Calculated properties

| Compound | Case | Functional | Remark | Result |
|---|---|---|---|---|
| dissociation of SiCl3I* into SiCl3* and I* on the Si-terminated HfSi(210) surface (lattice parameters b < c < a) | - | RPBE//rev-vdW-DF2 | not checked against measurements; an adsorbate has partly split | reaction energy relative to isolated adsorbed species, without coadsorbate interactions -1.01 eV |
| zinc blende Si0.5Ge0.5 | silicon monovacancy, an ordered alloy, net spin 2 μB at charge 0 and 3 μB at charge -1, in a metastable form at charge 0 | hybrid DFT (HSE06) | the spin is unsure; such barriers missed their lab check, and real ones can be far lower | classical barrier to electron trapping by the defect in charge state 0, from configuration-coordinate curves 0.55 eV; electron capture barrier from Marcus theory (initial charge state 0) 0.93 eV; ΔEb for h⁺ capture (Marcus), initial charge state -1 0.14 eV |
| SiClI_ads → SiCl_ads + I_ads on silicon-terminated CoSi2(111) | - | harmonic transition-state theory on optB88-vdW//rev-vdW-DF2 | the same calculation in rev-vdW-DF2 missed its lab check on barriers; the saddle has no imaginary mode on a rigid slab | log10 k_fwd (s⁻¹) at 200 °C 9.6; log10 k_fwd (s⁻¹) at 300 °C 10.2; log10 k_fwd (s⁻¹) at 400 °C 10.6; log10 kb (s⁻¹ per site, unit coverages) at 300 °C 8.3 |
| the gas-phase ion-pair formation e⁻ + TaO2I → TaOI⁺ + O⁻ + e⁻ | - | ωB97M-V//ωB97X-D3(BJ) | not checked against measurements | thermochemical threshold Eth(0 K) 13.21 eV |
| COOH adsorbate on the Mo(110) slab with a pre-existing adlayer of 2.3 Cp rings/nm² | 1.75 nm² cell | rev-vdW-DF2 | - | nearest-neighbour O_ads–Mo_surf distance 2.21 Å; nearest-neighbour C_ads–Mo_surf distance 2.12 Å; longest O–C bond in the adsorbed species 1.38 Å; internal O-H bond length of the adsorbate 0.98 Å |
| β-Si3N4(0001) with NH2 and NH coverages of 6.0 and 6.0 nm⁻² | band of the antisymmetric N-H stretch of weakly hydrogen-bonded NH2 bonded to Si (4 modes per cell) at the reacting site before the step N-H* + SiMe3(NMe2) → N-SiMe2(NMe2)* + CH4, 1.5 nm² cell | rev-vdW-DF2 | - | d_avg of the bonds involved in the stretching mode 1.021 Å |
| the reaction CH2C(CH)OH* → CHC(CH)OH* + H* on Ni(111) | - | optB88-vdW//rev-vdW-DF2 | the same calculation in rev-vdW-DF2 missed its lab check | activation energy from the adsorbed reactant 0.52 eV |
| dissociation of CH2CH* into CH2C* and H* on the Si-terminated TiSi(210) surface (lattice parameters b < c < a) | - | optB88-vdW//rev-vdW-DF2 | not checked against measurements | reaction energy relative to isolated adsorbed species, without coadsorbate interactions 0.31 eV |